{"formula": "AgCaSb2", "sg": "P4/nmm", "xc": "r²SCAN+rVV10", "cell volume per atom [Å³ per atom]": 25.1}
{"formula": "C6H12N10O3", "sg": "P-1", "xc": "r²SCAN+rVV10 shifted to the HSE06 gap", "589 nm refractive index along an indicatrix axis inclined at 35° to b": 1.51, "RI at 589 nm (vibration direction 33° from a)": 1.71, "principal refractive index at 589 nm (axis inclined 34° to c)": 1.83}
{"formula": "C20H26FNO2", "sg": "P1", "xc": "r²SCAN+rVV10", "C–H nearest-neighbor distance [angstrom]": 1.08, "C–N nearest-neighbor distance [angstrom]": 1.15, "C–O nearest-neighbor distance [angstrom]": 1.20, "C–F nearest-neighbor distance [angstrom]": 1.38, "distance between nearest carbon atoms [angstrom]": 1.39}
{"formula": "NbCuSe2", "sg": "P21/m", "xc": "r²SCAN", "ratio of absorption cross-section to particle volume for a small sphere suspended in water at wavelengths of 400 to 700 nm [μm²/μm³]": 8.2, "ratio of absorption cross-section to particle volume for a small sphere suspended in water at wavelengths of 700 to 1350 nm [μm²/μm³]": 4.4}
{"formula": "In2PdPr", "sg": "I4mm", "xc": "r²SCAN", "formation energy [eV atom⁻¹]": -0.75}
{"formula": "MnCuIO6", "sg": "P42nm", "xc": "r²SCAN", "EFG Vzz (Cu) [×10²¹ V/m²]": -13.0, "EFG asymmetry parameter η at the Cu site": 0.11, "absolute value of the nuclear quadrupole coupling constant of copper [MHz]": 69.3, "highest NQR transition frequency for Cu [MHz]": 34.7, "EFG Vzz (Mn) [×10²¹ V/m²]": -3.69, "EFG asymmetry parameter η at the Mn site": 0.72}
{"formula": "Zn4PtMg", "sg": "F-43m", "xc": "r²SCAN", "formation energy [eV atom⁻¹]": -0.37}
{"formula": "C26H34N4O6S2", "sg": "P-1", "xc": "r²SCAN+rVV10", "average Bader charge of C [e]": 0.32, "average Bader charge of H [e]": 0.12, "average Bader charge of O [e]": -1.23, "average Bader charge of N [e]": -1.33, "average Bader charge of S [e]": 0.19}
{"formula": "Al2Fe3V3", "sg": "R3m", "xc": "r²SCAN + SOC", "MAE per unit volume [MJ/m³]": -0.011, "magnetocrystalline energy [meV per magnetic atom]": -0.0023, "net spin magnetization [T]": 0.36}
{"formula": "Bi2HgRb4", "sg": "R-3m", "xc": "r²SCAN shifted to the HSE06 gap + SOC", "refractive index at 589 nm (E ⊥ c)": 2.48, "refractive index n in the crystallographic c direction at λ = 589 nm": 4.36}
{"formula": "BiMgK", "sg": "P4/nmm", "xc": "r²SCAN+rVV10", "average Bader volume per K atom [Å^3]": 24.6, "average Bader volume per Mg atom [Å^3]": 8.5, "average Bader volume per Bi atom [Å^3]": 66.0}
{"formula": "AuICl6", "sg": "P-1", "xc": "r²SCAN+rVV10", "electron band mass [m_0]": 1.50}